## splitting of Hf(HBr)(NH)Br$_{2}$* into Hf(NH)Br$_{2}$* + HBr* on the mixed hafnium/nitrogen-terminated HfN(100) surface
optB88-vdW//rev-vdW-DF2 results
remark: the same calculation in rev-vdW-DF2 missed its lab check; freeing the products takes more than this barrier; a reactant or product has no intact minimum; further bonds break past the saddle
activation energy from the adsorbed reactant: 0.09 eV

## m-HfO$_{2}$(-111) surface with mixed hydroxylation, 2.3 bridging and 2.3 terminal OH per nm², reaction Ru(chd)(CO)3 → Ru(chd)(CO)2* + CO (neutral ligand's displacement; chd = 1,3-cyclohexadiene), periodic surface cell, 1.31 nm²
transition-state theory on HSE06-D3(BJ)//r²SCAN+rVV10 results
remark: not checked against measurements
base-10 logarithm of the rate constant (s⁻¹) at 100 °C, with the adsorbed state as the initial state: -4.5
base-10 logarithm of the rate constant (s⁻¹) at 200 °C, with the adsorbed state as the initial state: -0.6
base-10 logarithm of the rate constant (s⁻¹) at 300 °C, with the adsorbed state as the initial state: 1.9
base-10 logarithm of the rate constant (s⁻¹) at 400 °C, with the adsorbed state as the initial state: 3.7

## bromellite (BeO), As substituting for Be ($\mathrm{As_{Be}}$)
r²SCAN with HSE06 band edges results
remark: an unsure finite-size correction; a charge may not be stable; the host's gap may be too narrow
(3+/2+) level relative to the valence band maximum: 2.92 eV
(3+/2+) level's depth below the conduction band minimum: 6.65 eV
(2+/+) level relative to the valence band maximum: 2.97 eV
(2+/+) level's depth below the conduction band minimum: 6.59 eV

## wurtzite AlN with 18.8% Zn on the cation sublattice compensated by V_N on 6.25% of N sites, cell relaxed to zero stress, single Al$_{39}$Zn$_{9}$N$_{45}$ SQS, all units switched together via the layered hexagonal phase
HSE06 on r²SCAN+rVV10 geometries results
remark: not checked against measurements
energy barrier for polarization reversal: 181.0 meV per formula unit

## defect complex of Mg_In and H near the interface of amorphous Al$_{2}$O$_{3}$ on amorphous In$_{3}$GaZn$_{2}$O$_{8}$, z = 2.4 Å into amorphous In$_{3}$GaZn$_{2}$O$_{8}$, with z = 0 at interface 1
HSE06 results
remark: one site in one model
total spin magnetic moment (q = +2): 0.00 μ_B

## the gas-phase ligand exchange HfI4 + SiH3N(CH3)2 → Hf(N(CH3)2)I3 + SiH3I
PBE0-D3(BJ)//ωB97X-D3(BJ) results
remark: not checked against measurements
enthalpy barrier at 298 K with respect to the free reactants on the singlet potential energy surface: 26.6 kJ mol⁻¹

## wurtzite AlN with Si on 2.08% of the cation sites and C on 2.08% of the anion sites, stress-free, one quasi-random Al47SiCN47 cell
PBEsol results
remark: the same calculation in r2SCAN+rVV10 missed its lab check
ion-clamped dielectric constant perpendicular to c: 4.59
extraordinary component of the high-frequency dielectric tensor, E ∥ c: 4.83

## clean Mo(110) surface, MoO2Br2 adsorbed, simulation cell cross-section 1.12 nm²
RPBE//r²SCAN+rVV10 results
remark: not checked against measurements; the adsorbed molecule has a nearly broken bond
adsorption energy for molecular (undissociated) adsorption, negative if favorable: -2.92 eV

## 8-formula-unit anatase TiO$_{2}$ cell containing 1 Er_Ti and 1 F_O, lowest in energy of the configurations sampled, Cm structure relaxed to zero stress, undistorted anatase axes a ≤ b
PBEsol results
remark: the same calculation in PBEsol on the r2SCAN+rVV10 structure missed its lab check
a-axis high-frequency permittivity ε$_{∞}$: 5.77
electronic dielectric constant ε$_{∞}$ along b: 6.24
optical-frequency dielectric constant for E ∥ c: 5.66

## Lu5Au2Te2 (Cmce), r2SCAN structure, axes b < c < a
LAK + Boltzmann transport with a constant relaxation time results
remark: the same calculation in r2SCAN missed its lab check on Hall coefficients for a constant mean free path; without dispersion, so weakly bound layers or chains may lie too far apart; so anisotropic that a polycrystal's value can lie far from the mean
ordinary R$_{H}$ at 295 K (H ∥ a, low-field limit, negative if electron-like): 1.43 ×10⁻¹⁰ m³/C
ordinary Hall coefficient R$_{0}$ at 295 K in a weak field parallel to b (negative for electron-like carriers): -11.8 ×10⁻¹⁰ m³/C
low-field ordinary R$_{H}$ (295 K, H ∥ c): 12.7 ×10⁻¹⁰ m³/C
directionally averaged low-field Hall coefficient R$_{0}$ at T = 295 K: 0.750 ×10⁻¹⁰ m³/C

## methylated amorphous SiO$_{2}$ as a model for SiOCH, with 2.8 Si–CH$_{3}$ nm⁻² and 1.4 OH nm⁻², MoO2Cl2 adsorbed on a full inhibitor layer of trimethoxy(propyl)silane (bound by Si(nPr)(OMe)3 + H* → SiC5H13O2* + CH4O; 0.7 per nm²), simulation cell cross-section 1.45 nm²
r²SCAN+rVV10 results
remark: not checked against measurements; one patch of a glass that a learned potential made; the slab may have a lower form
adsorption energy for molecular (undissociated) adsorption, negative if favorable: -0.58 eV

## β-Si$_{3}$N$_{4}$(0001) with 6.0 NH$_{2}$/nm² and 6.0 NH/nm², band of the antisymmetric Si-N stretch of NH bonded to two Si (one mode per cell) at the reacting site before the step N-H* + Hf(NEtMe)4 → N-Hf(NEtMe)3* + HNEtMe, supercell cross-section 1.5 nm²
r²SCAN+rVV10 results
remark: not checked against measurements; less sure, as it couples to atoms that were held
per-cell infrared absorption intensity for light polarized normal to the surface: 2.5 km/mol

## otherwise H-passivated Si(001)-2×1 surface with non-rebonded SB steps, reaction Cl* + H* → HCl(g) (recombinative desorption) at two neighbouring atoms of a step's edge (Si-Cl and Ge-H), periodic surface cell, 4.73 nm²
r²SCAN+rVV10 results
remark: not checked against measurements; a state with two lone dangling bonds may have a lower, spin-polarized form; its electronic state is in doubt
reaction energy to the separated products: 2.84 eV

## diamond cubic Si (Fd-3m), interstitial Sc, in its lowest form at each charge
HSE06 results
Fermi level above E$_{V}$ at which the stable charge state changes between +3 and +2, for a hydrostatic volume change of -1.5%: 0.093 eV
Fermi level above E$_{V}$ at which the stable charge state changes between +3 and +2, for a hydrostatic volume change of +1.5%: 0.127 eV
thermodynamic transition level (+3/+2) relative to the valence band maximum, uniaxial stress along [110] giving -1% strain, energetically preferred orientation: 0.025 eV
thermodynamic transition level (+3/+2) relative to the valence band maximum, uniaxial stress along [110] giving +1% strain, energetically preferred orientation: 0.073 eV

## p(2×2)-O/Ir(111) (0.25 ML, fcc hollow), C atom (bonded to 2 C and N, and to Ir of the surface) of intact adsorbed aniline, surface concentration Γ = 0.98 nm⁻²
PBEsol ΔSCF on r²SCAN+rVV10 geometries results
remark: not checked against measurements; a bond of the surface opens
core-level C 1s binding-energy shift (relative to C bonded to N and 2 C in gaseous aniline, after adding the adsorbate-free surface's work function): 0.18 eV

## gaseous HfF(NMe2)⁺, doublet, cation of: (dimethylamido)fluorohafnium
ωB97X-D3(BJ) results
interatomic distance d(Hf-F): 1.852 Å
interatomic distance d(Hf-N): 1.926 Å
fluorine–hafnium–nitrogen angle: 107 deg

## antifluorite Rh$_{2}$P, no grain boundaries, completely diffuse surface scattering, orientation average
RPBE + a Boltzmann size-effect model results
remark: not checked against measurements; its bulk resistivity comes from a calculation that missed its lab check
line resistivity at 295 K (5 nm CD, aspect ratio 1): 23.2 uOhm cm
line resistivity at 295 K (10 nm CD, aspect ratio 1): 13.8 uOhm cm
line resistivity at 295 K (20 nm CD, aspect ratio 1): 9.02 uOhm cm
line resistivity at 295 K (50 nm CD, aspect ratio 1): 6.13 uOhm cm

## reaction Mo((CH3)3CN)2(N(CH3)2)2(NH)* → Mo((CH3)3CN)2(N(CH3)2)(NH)* + N(CH3)2* on Mo/N-terminated β-Mo2N(001)
optB88-vdW//rev-vdW-DF2 results
remark: this method puts whole depositions too far uphill; the program warned about an electronic state
surface reaction energy ΔE, each adsorbate in its own cell: -1.51 eV

## gaseous SbCl, name: antimony monochloride
B2GP-PLYP-D3(BJ)//ωB97X-D3(BJ) results
remark: not checked against measurements
vertical ionization potential: 8.39 eV
adiabatic IE: 8.34 eV
vertical electron affinity (VEA): 1.32 eV
adiabatic electron affinity E$_{ea}$: 1.47 eV
first VDE of the corresponding monoanion: 1.53 eV

## gas-phase ligand exchange between RhH(CO)4 and AlCl3 to form RhCl(CO)4 and AlHCl2
collision-limit rate theory on PW6B95-D3(BJ)//ωB97X-D3(BJ) results
remark: not checked against measurements; no saddle was found, and the real rate may be far lower
upper-bound log₁₀[k$_{∞}$(100 °C)/(cm³ molec⁻¹ s⁻¹)]: -28.1
upper-bound log₁₀[k$_{∞}$(200 °C)/(cm³ molec⁻¹ s⁻¹)]: -24.0
upper-bound log₁₀[k$_{∞}$(300 °C)/(cm³ molec⁻¹ s⁻¹)]: -21.3
upper-bound log₁₀[k$_{∞}$(400 °C)/(cm³ molec⁻¹ s⁻¹)]: -19.5

## gas-phase dissociative ionization e⁻ + ZrCl3(NEtMe) → ZrCl3⁺ + NEtMe + 2 e⁻
PBE0-D3(BJ)//ωB97X-D3(BJ) results
remark: not checked against measurements
0 K thermochemical threshold energy: 11.59 eV

## gaseous TaHCl2, name: dichlorohydridotantalum
ωB97M-V//ωB97X-D3(BJ) results
Ta 5d character of the vertically ionized orbital: 93 %
RMS radius of the orbital vacated by vertical ionization: 1.3 Å

## amorphous In-Ga-O with In:Ga = 1:5, Ga atom (neighbours O at 1.81, 1.82 and 1.84 Å; nearest metal Ga at 2.74 Å; 2.36 Å from the defect) with the most spin in its sphere at an O vacancy (charge +1; the missing O was bonded to 3 Ga; nearest metals Ga at 1.8 Å, Ga at 2.2 Å, Ga at 2.4 Å, Ga at 3.4 Å and Ga at 3.5 Å)
HSE06 on r²SCAN geometries results
remark: a learned potential made the glass; this form is never the stable one in HSE06
s-projected atomic spin population (PAW sphere): 0.063 electrons
spin-up minus spin-down p occupancy of the atom's PAW sphere: 0.108 electrons
local d spin magnetization in the PAW sphere: 0.014 electrons

## amorphous In-Ga-O with In:Ga = 1:2, O atom (bonded to 1 In and 2 Ga at 1.85 to 2.28 Å), defect-free, melt-quenched sample 1
HSE06 on r²SCAN geometries results
remark: such values missed their lab check; a learned potential made the glass
¹⁷O NMR quadrupolar coupling parameter C_Q: 4.52 MHz

## an O vacancy near the interface of amorphous HfO2 on amorphous InGaZn4O7, 5.5 Å into the amorphous HfO2 from interface 2, total charge +1, reaction: H in the O vacancy → the vacancy + H on a nearby anion
HISS + transition-state theory with a kT/h prefactor results
remark: one path at one site in one model; may include a change elsewhere in the stack; not checked against measurements
log₁₀ of the forward reaction rate (s⁻¹) including zero-point energy at 125 °C: -21.7
log₁₀ of the forward reaction rate (s⁻¹) including zero-point energy at 400 °C: -7.3

## bare Co(0001), reaction Hf(NMe2)4 → Hf(NMe2)3* + NMe2* (Hf(NMe2)4 = tetrakis(dimethylamido)hafnium) at a full inhibitor layer of (dimethylamino)trimethylsilane (bound by SiMe3(NMe2) → SiC5H14N* + ½ H2; 2.0 per nm²), less one molecule per cell,, 1.47 nm² cell
r²SCAN+rVV10 results
remark: an unconfirmed saddle; the inhibitors move aside, over an unknown barrier
q$_{Bader}$ of the reacting Hf atom at the transition state: 2.22 e
q$_{Bader}$ of the reacting N atom at the transition state: -1.10 e

## O vacancy next to 2 substitutional N on 2 neighboring O sites, near the interface of amorphous HfO$_{2}$ on amorphous In$_{3}$GaZn$_{2}$O$_{8}$, z = 0.5 Å into amorphous In$_{3}$GaZn$_{2}$O$_{8}$, with z = 0 at interface 1
HSE06 results
remark: one site in one model; the glass itself may hold the carrier; the defect moves or rebonds away from this site; includes a wider rearrangement of the stack; this method missed its lab check
thermodynamic transition level ε(+3/0) relative to the valence band maximum of amorphous In$_{3}$GaZn$_{2}$O$_{8}$: 2.03 eV

## tetragonal (P42/nmc) ZrO2 with Nb on 12.5% of the cation sites and N on 6.25% of the anion sites, stress-free, one quasi-random Zr28Nb4O60N4 cell
r²SCAN+rVV10 results
remark: this method missed its lab check
relative energy with respect to the ferroelectric Pca2_1 phase: 22.9 meV per formula unit

## 1,3-dimethylimidazol-2-ylidene adsorbed on bare α-MoO3(010), associative (non-dissociative) adsorption at 0.77 nm⁻²
rev-vdW-DF2//r²SCAN+rVV10 results
remark: its spin isn't that in which it was relaxed; the program warned about an electronic state
electronic adsorption energy ΔE$_{ads}$, exothermic negative: -2.41 eV

## gaseous ReBr4, name: rhenium tetrabromide
ωB97M-V without VV10//ωB97X-D3(BJ) results
μ: 0.00 D

## ZrO$_{2}$ (polar orthorhombic Pca2₁) doped with Ba on 3.12% of the cation sublattice and charge-balanced by vacancies on 1.56% of O sites, biaxially strained (+1%) (001) film, one Zr$_{31}$BaO$_{63}$ special quasi-random supercell, monodomain state, direction 1 the long axis and direction 3 the polar axis, with P measured from fluorite
LDA results
remark: not checked against measurements
C11: 344 GPa
C22: 348 GPa
C33: 335 GPa
C23: 112 GPa
C13: 108 GPa
C12: 127 GPa

## Pca21-phase HfO$_{2}$ with tin on 3.12% of its cation sites and charge-uncompensated vacancies on 1.56% of its O sites, σ = 0, single SQS configuration, Hf$_{31}$SnO$_{63}$
PBEsol results
remark: not checked against measurements
B$_{H}$: 206 GPa
G$_{H}$: 107 GPa